Computed values

Ag2RhBa6 [P21/c, #14]
functional: r²SCAN
nearest-neighbour Ba–Rh distance: 3.00 angstrom
nearest-neighbour Ba–Ag distance: 3.42 angstrom

Ru2ZnP [Cmcm]
functional: r²SCAN
nearest-neighbour Ru–P distance: 2.30 angstrom
nearest-neighbour Zn–P distance: 2.59 angstrom

Ni2FrSe3 [R-3m, #166]
functional: r²SCAN+rVV10
nearest-neighbour Ni–Se distance: 2.31 angstrom
nearest-neighbour Fr–Ni distance: 3.54 angstrom

HfPt9In2 [P4/mmm]
functional: r²SCAN
nearest-neighbour Hf–Pt distance: 2.80 angstrom
nearest-neighbour Pt–Pt distance: 2.80 angstrom
nearest-neighbour Pt–In distance: 2.82 angstrom

CuAg2KCl6 [P1, #1]
functional: r²SCAN+U+rVV10
nearest-neighbour Cu–Cl distance: 2.24 angstrom
nearest-neighbour Ag–Cl distance: 2.46 angstrom
nearest-neighbour K–Cl distance: 3.03 angstrom

RhV2Ta [Ama2, #40]
functional: r²SCAN
nearest-neighbour V–V distance: 2.43 angstrom
nearest-neighbour Ta–V distance: 2.45 angstrom
nearest-neighbour V–Rh distance: 2.70 angstrom

MnSeS [R3m, #160]
functional: r²SCAN+rVV10
nearest-neighbour Mn–S distance: 2.35 angstrom
nearest-neighbour Mn–Se distance: 2.46 angstrom

Al2ZnPd2 [P-3m1, #164]
functional: r²SCAN
nearest-neighbour Pd–Al distance: 2.51 angstrom
nearest-neighbour Pd–Zn distance: 2.58 angstrom

In2HgICl [C2/m, #12]
functional: r²SCAN+rVV10
nearest-neighbour In–Cl distance: 2.90 angstrom
nearest-neighbour Hg–In distance: 3.13 angstrom
nearest-neighbour In–I distance: 3.25 angstrom

C14H10ClN3S [P-1]
functional: r²SCAN+rVV10
nearest-neighbour H–N distance: 1.04 angstrom
nearest-neighbour C–H distance: 1.08 angstrom
nearest-neighbour C–N distance: 1.31 angstrom
nearest-neighbour C–C distance: 1.39 angstrom
nearest-neighbour C–S distance: 1.68 angstrom
nearest-neighbour C–Cl distance: 1.73 angstrom

VNa4Se4 [P42/nmc, #137]
functional: r²SCAN+rVV10
nearest-neighbour V–Se distance: 2.33 angstrom
nearest-neighbour Na–Se distance: 2.94 angstrom

Li2S·5H2O [Cmcm]
functional: r²SCAN+rVV10
nearest-neighbour O–H distance: 0.98 angstrom
nearest-neighbour Li–O distance: 2.10 angstrom
nearest-neighbour H–S distance: 2.21 angstrom

Al3Mg9Ca [C2/m, #12]
functional: r²SCAN
nearest-neighbour Al–Al distance: 2.83 angstrom
nearest-neighbour Mg–Al distance: 2.83 angstrom
nearest-neighbour Mg–Mg distance: 2.95 angstrom
nearest-neighbour Ca–Mg distance: 3.55 angstrom

InBa3 [P63/mmc, #194]
functional: r²SCAN
nearest-neighbour Ba–In distance: 3.76 angstrom

NpRb3Sb3Se8 [R-3m, #166]
functional: r²SCAN+rVV10
nearest-neighbour Np–Se distance: 2.83 angstrom
nearest-neighbour Sb–Se distance: 2.88 angstrom
nearest-neighbour Rb–Se distance: 3.41 angstrom

Sn2Ni3Sc2 [R3m, #160]
functional: r²SCAN
nearest-neighbour Sc–Ni distance: 2.63 angstrom
nearest-neighbour Ni–Sn distance: 2.64 angstrom

Al8MgCa3 [R3m, #160]
functional: r²SCAN
nearest-neighbour Al–Al distance: 2.76 angstrom
nearest-neighbour Ca–Al distance: 3.22 angstrom
nearest-neighbour Mg–Al distance: 3.23 angstrom

AgIr2La5 [I4/mcm, #140]
functional: r²SCAN
nearest-neighbour La–Ir distance: 2.95 angstrom
nearest-neighbour La–Ag distance: 3.47 angstrom

YBaF6 [P-1, #2]
functional: r²SCAN
nearest-neighbour F–F distance: 1.62 angstrom
nearest-neighbour Y–F distance: 2.19 angstrom
nearest-neighbour Ba–F distance: 2.55 angstrom

SmCsGeS4 [P212121, #19]
functional: r²SCAN+rVV10
nearest-neighbour Ge–S distance: 2.18 angstrom
nearest-neighbour Sm–S distance: 2.83 angstrom
nearest-neighbour Cs–S distance: 3.41 angstrom

In2Ba10N3 [C2/m, #12]
functional: r²SCAN+rVV10
nearest-neighbour Ba–N distance: 2.62 angstrom
nearest-neighbour Ba–In distance: 3.69 angstrom

PtRhV6 [Pm-3, #200]
functional: r²SCAN
nearest-neighbour V–V distance: 2.37 angstrom
nearest-neighbour V–Rh distance: 2.66 angstrom
nearest-neighbour V–Pt distance: 2.67 angstrom

TlLiTeS3 [Cmcm, #63]
functional: r²SCAN
nearest-neighbour Li–S distance: 2.41 angstrom
nearest-neighbour Te–S distance: 2.67 angstrom
nearest-neighbour Tl–S distance: 3.13 angstrom

YLa14Sr [P4/mmm, #123]
functional: r²SCAN
nearest-neighbour La–La distance: 3.68 angstrom
nearest-neighbour La–Y distance: 3.79 angstrom
nearest-neighbour Sr–La distance: 3.82 angstrom